Calculated properties

Ba3Sr3S2Te2Se2 (space group P2/m) | r2SCAN meta-GGA | average distance from Ba to its 6 nearest neighbors 3.280 Å | average distance from Sr to its 6 nearest neighbors 3.279 Å
C15 TaV₂ | HSE06 hybrid DFT (remark: doubtful: it includes the strain energy of another functional's geometry) | ΔHf -0.17 eV atom⁻¹
tantalum tetrachloride (space group C2/m, No. 12), neutral tantalum interstitial, calculated in a cell of 40 atoms | vdW-DF2 | calculated widest band gap in the vicinity of the Fermi level 0.415 eV | calculated energy gap between occupied and unoccupied states 0.000 eV
YbCu₂ (space group P6₃/mmc, No. 194), substitutional palladium impurity at the copper site (site 1 of 2), 1/24 substitution | DFT-LDA (remark: doubtful: it includes the strain energy of another functional's geometry) | substitutional energy -1.20 eV
(0001)-oriented Ta₃Mo₄ surface (space group R3̄m, No. 166), 19.5 Å thin film | r2SCAN meta-GGA | mean distance to the closest neighbouring atom 2.692 Å | film thickness measured between the outermost atomic centers 18.19 Å | minimum distance between any two atoms 2.560 Å
Zr3Pt5 (space group P4/mmm), Ti substituting for Zr (14-fold site), 1 in 12 | r2SCAN meta-GGA | unit cell dimension a 3.485 Å | unit-cell edge length c 11.60 Å | ⟨d⟩ from the doped site to its 14 NNs 3.010 Å | ΔV_atom/V_atom -1.002 %
L12 TaCo₃ (space group Pm3̄m, No. 221), substitutional palladium impurity at the tantalum site, 1/8 substitution | PET-OMat-S (machine-learned potential) | substitutional energy 2.52 eV
Al3GaTe10 (space group Cm) | DFT-LDA (remark: doubtful: it includes the strain energy of another functional's geometry) | mixing energy relative to Ga₂Te₅ and Al₂Te₅ in the Cmc21 structure -0.441 meV/atom
(010)-oriented Au₆AgIn₃ surface (space group P2₁/m, No. 11), 4.6 Å thin film | DFT (PBEsol) | DOS near EF (about ±0.2 eV) 0.332 states/eV per atom
LaNb2Al4 (space group I4/mmm), (100) surface, 14.0 Å film | SG4 | calculated energy gap 0.00 eV
(001)-oriented MgScZr surface (space group P4/nmm, No. 129), 13.4 Å thin film | r2SCAN meta-GGA | mean distance to the closest neighbouring atom 3.101 Å | film thickness measured between the outermost atomic centers 10.92 Å | minimum distance between any two atoms 3.092 Å
Sc₃InAl₄N₈ (space group Pm, No. 6), substitutional oxygen impurity at the nitrogen site (site 3 of 8), doped with 6.25% oxygen | BLYP (remark: doubtful: the moment doesn't fit the electron count, so bands are partly filled on this k-mesh) | net spin magnetisation per cell 0.595 Bohr magnetons | largest local magnetic moment (spin contribution) 0.140 Bohr magnetons